r²SCAN+rVV10 run on clean β-Ga2O3(010), top Ga atom (originally bonded to 3 O) carrying 3 Cl and 1 THF (the surface has 3 H on its O atoms), lateral cell area of 1.37 nm² (remark: a state may be metastable; the surface is metastable, as it has a lower form) finished: atomic charge of Ga from Bader analysis = 1.90 e, total Bader charge on the ligands = -1.79 e, displacement of the Ga atom toward the vacuum = 1.89 Å, shortest gallium–surface bond length = 1.82 Å, number of surface bonds retained by the Ga atom = 2
DFT-r2SCAN run on ordered In0.5Al0.5P (space group No. 115), gallium on the aluminum site (Ga(Al)) finished: Bader charge of the Ga atom in charge state 0 = 0.94 e